Relaxed structures from a DFT study of BAs (F-43m); in shear on (110) along [001]

They can include metastable forms, forms that only their symmetry keeps from distorting, and reference structures, such as a clean host or a free molecule. Many lattices were held, and may come from another functional.

The crystal (BAs), relaxed in r2SCAN with its shear strain held at 1.4% and its other strains free:
{"group": "Cm", "cell": {"a": 5.823, "b": 3.384, "c": 3.385, "beta": 124.73}, "sites": [["As", "2a", 0.25, 0.5, 0.2508], ["B", "2a", 0, 0, 0.9992]]}

The crystal (BAs), relaxed in r2SCAN with its shear strain held at 3.5% and its other strains free:
{"group": "Cm", "cell": {"a": 5.766, "b": 3.385, "c": 3.388, "beta": 123.95}, "sites": [["As", "2a", 0.2499, 0.5, 0.2519], ["B", "2a", 0.0001, 0, 0.9981]]}

The crystal (BAs), relaxed in r2SCAN with its shear strain held at 7% and its other strains free:
{"group": "Cm", "cell": {"a": 5.673, "b": 3.388, "c": 3.399, "beta": 122.7}, "sites": [["As", "2a", 0.2496, 0.5, 0.2535], ["B", "2a", 0.0004, 0, 0.9965]]}

The crystal (BAs), relaxed in r2SCAN with its shear strain held at 10.5% and its other strains free:
{"group": "Cm", "cell": {"a": 5.584, "b": 3.393, "c": 3.416, "beta": 121.51}, "sites": [["As", "2a", 0.249, 0.5, 0.2546], ["B", "2a", 0.001, 0, 0.9954]]}

The crystal (BAs), relaxed in r2SCAN with its shear strain held at 14% and its other strains free:
{"group": "Cm", "cell": {"a": 5.5, "b": 3.399, "c": 3.445, "beta": 120.44}, "sites": [["As", "2a", 0.2482, 0.5, 0.2551], ["B", "2a", 0.0018, 0, 0.9949]]}

The crystal (BAs), relaxed in r2SCAN with its shear strain held at 17.5% and its other strains free:
{"group": "Cm", "cell": {"a": 5.42, "b": 3.407, "c": 3.482, "beta": 119.48}, "sites": [["As", "2a", 0.2472, 0.5, 0.2547], ["B", "2a", 0.0028, 0, 0.9953]]}

The crystal (BAs), relaxed in r2SCAN with its shear strain held at 21% and its other strains free:
{"group": "Cm", "cell": {"a": 5.355, "b": 3.415, "c": 3.534, "beta": 118.69}, "sites": [["As", "2a", 0.2459, 0.5, 0.253], ["B", "2a", 0.0041, 0, 0.997]]}

The crystal (BAs), relaxed in r2SCAN with its shear strain held at 28% and its other strains free:
{"group": "Cm", "cell": {"a": 5.851, "b": 3.364, "c": 4.063, "beta": 118.99}, "sites": [["As", "2a", 0.2188, 0.5, 0.1556], ["B", "2a", 0.0312, 0, 0.0944]]}

The crystal (BAs), relaxed in r2SCAN with its shear strain held at 26.25% and its other strains free:
{"group": "Cm", "cell": {"a": 5.325, "b": 3.417, "c": 3.674, "beta": 118.04}, "sites": [["As", "2a", 0.2426, 0.5, 0.2436], ["B", "2a", 0.0074, 0, 0.0064]]}

The crystal (BAs), relaxed in r2SCAN with its shear strain held at 24.5% and its other strains free:
{"group": "Cm", "cell": {"a": 5.324, "b": 3.417, "c": 3.619, "beta": 118.18}, "sites": [["As", "2a", 0.2439, 0.5, 0.2478], ["B", "2a", 0.0061, 0, 0.0022]]}

The crystal (BAs), relaxed in r2SCAN with its shear strain held at 23.63% and its other strains free:
{"group": "Cm", "cell": {"a": 5.33, "b": 3.417, "c": 3.597, "beta": 118.31}, "sites": [["As", "2a", 0.2444, 0.5, 0.2492], ["B", "2a", 0.0056, 0, 0.0008]]}

The crystal (BAs), relaxed in PBEsol with its shear strain held at 1.4% and its other strains free:
{"group": "Cm", "cell": {"a": 5.8, "b": 3.371, "c": 3.371, "beta": 124.73}, "sites": [["As", "2a", 0.25, 0.5, 0.2509], ["B", "2a", 0, 0, 0.9991]]}

The crystal (BAs), relaxed in PBEsol with its shear strain held at 3.5% and its other strains free:
{"group": "Cm", "cell": {"a": 5.743, "b": 3.371, "c": 3.374, "beta": 123.95}, "sites": [["As", "2a", 0.2499, 0.5, 0.2522], ["B", "2a", 0.0001, 0, 0.9978]]}

The crystal (BAs), relaxed in PBEsol with its shear strain held at 7% and its other strains free:
{"group": "Cm", "cell": {"a": 5.649, "b": 3.374, "c": 3.384, "beta": 122.7}, "sites": [["As", "2a", 0.2496, 0.5, 0.2541], ["B", "2a", 0.0004, 0, 0.9959]]}

The crystal (BAs), relaxed in PBEsol with its shear strain held at 10.5% and its other strains free:
{"group": "Cm", "cell": {"a": 5.558, "b": 3.379, "c": 3.402, "beta": 121.52}, "sites": [["As", "2a", 0.2491, 0.5, 0.2556], ["B", "2a", 0.0009, 0, 0.9944]]}

The crystal (BAs), relaxed in PBEsol with its shear strain held at 14% and its other strains free:
{"group": "Cm", "cell": {"a": 5.47, "b": 3.386, "c": 3.426, "beta": 120.43}, "sites": [["As", "2a", 0.2483, 0.5, 0.2565], ["B", "2a", 0.0017, 0, 0.9935]]}

The crystal (BAs), relaxed in PBEsol with its shear strain held at 17.5% and its other strains free:
{"group": "Cm", "cell": {"a": 5.386, "b": 3.394, "c": 3.461, "beta": 119.47}, "sites": [["As", "2a", 0.2474, 0.5, 0.2571], ["B", "2a", 0.0026, 0, 0.9929]]}

The crystal (BAs), relaxed in PBEsol with its shear strain held at 21% and its other strains free:
{"group": "Cm", "cell": {"a": 5.307, "b": 3.403, "c": 3.504, "beta": 118.63}, "sites": [["As", "2a", 0.2462, 0.5, 0.257], ["B", "2a", 0.0038, 0, 0.993]]}

The crystal (BAs), relaxed in PBEsol with its shear strain held at 28% and its other strains free:
{"group": "Cm", "cell": {"a": 5.241, "b": 3.409, "c": 3.687, "beta": 118.03}, "sites": [["As", "2a", 0.2429, 0.5, 0.2472], ["B", "2a", 0.0071, 0, 0.0028]]}

The crystal (BAs), relaxed in PBEsol with its shear strain held at 24.5% and its other strains free:
{"group": "Cm", "cell": {"a": 5.251, "b": 3.408, "c": 3.574, "beta": 118.1}, "sites": [["As", "2a", 0.2448, 0.5, 0.2543], ["B", "2a", 0.0052, 0, 0.9957]]}

The crystal (BAs), relaxed in RPBE with its shear strain held at 1.4% and its other strains free:
{"group": "Cm", "cell": {"a": 5.888, "b": 3.422, "c": 3.423, "beta": 124.74}, "sites": [["As", "2a", 0.25, 0.5, 0.2508], ["B", "2a", 0, 0, 0.9992]]}

The crystal (BAs), relaxed in RPBE with its shear strain held at 3.5% and its other strains free:
{"group": "Cm", "cell": {"a": 5.83, "b": 3.423, "c": 3.426, "beta": 123.96}, "sites": [["As", "2a", 0.2499, 0.5, 0.2519], ["B", "2a", 0.0001, 0, 0.9981]]}

The crystal (BAs), relaxed in RPBE with its shear strain held at 7% and its other strains free:
{"group": "Cm", "cell": {"a": 5.737, "b": 3.426, "c": 3.437, "beta": 122.7}, "sites": [["As", "2a", 0.2495, 0.5, 0.2533], ["B", "2a", 0.0005, 0, 0.9967]]}

The crystal (BAs), relaxed in RPBE with its shear strain held at 10.5% and its other strains free:
{"group": "Cm", "cell": {"a": 5.647, "b": 3.43, "c": 3.456, "beta": 121.53}, "sites": [["As", "2a", 0.249, 0.5, 0.2543], ["B", "2a", 0.001, 0, 0.9957]]}

The crystal (BAs), relaxed in RPBE with its shear strain held at 14% and its other strains free:
{"group": "Cm", "cell": {"a": 5.561, "b": 3.438, "c": 3.484, "beta": 120.45}, "sites": [["As", "2a", 0.2481, 0.5, 0.2548], ["B", "2a", 0.0019, 0, 0.9952]]}

The crystal (BAs), relaxed in RPBE with its shear strain held at 17.5% and its other strains free:
{"group": "Cm", "cell": {"a": 5.484, "b": 3.446, "c": 3.524, "beta": 119.5}, "sites": [["As", "2a", 0.2471, 0.5, 0.2542], ["B", "2a", 0.0029, 0, 0.9959]]}

The crystal (BAs), relaxed in RPBE with its shear strain held at 21% and its other strains free:
{"group": "Cm", "cell": {"a": 5.418, "b": 3.454, "c": 3.578, "beta": 118.73}, "sites": [["As", "2a", 0.2458, 0.5, 0.2523], ["B", "2a", 0.0042, 0, 0.9977]]}

The crystal (BAs), relaxed in RPBE with its shear strain held at 24.5% and its other strains free:
{"group": "Cm", "cell": {"a": 5.393, "b": 3.455, "c": 3.668, "beta": 118.24}, "sites": [["As", "2a", 0.2437, 0.5, 0.2466], ["B", "2a", 0.0063, 0, 0.0034]]}

The crystal (BAs), relaxed in RPBE with its shear strain held at 28% and its other strains free:
{"group": "Cm", "cell": {"a": 5.912, "b": 3.396, "c": 4.109, "beta": 119.03}, "sites": [["As", "2a", 0.2214, 0.5, 0.1633], ["B", "2a", 0.0286, 0, 0.0867]]}

The crystal (BAs), relaxed in RPBE with its shear strain held at 26.25% and its other strains free:
{"group": "Cm", "cell": {"a": 5.406, "b": 3.453, "c": 3.728, "beta": 118.07}, "sites": [["As", "2a", 0.2421, 0.5, 0.2413], ["B", "2a", 0.0079, 0, 0.0087]]}

The crystal (BAs), relaxed in RPBE with its shear strain held at 25.38% and its other strains free:
{"group": "Cm", "cell": {"a": 5.393, "b": 3.455, "c": 3.695, "beta": 118.15}, "sites": [["As", "2a", 0.243, 0.5, 0.2446], ["B", "2a", 0.007, 0, 0.0054]]}

The crystal (BAs), relaxed in RPBE with its shear strain held at 23.15% and its other strains free:
{"group": "Cm", "cell": {"a": 5.4, "b": 3.455, "c": 3.63, "beta": 118.4}, "sites": [["As", "2a", 0.2445, 0.5, 0.2491], ["B", "2a", 0.0055, 0, 0.0009]]}
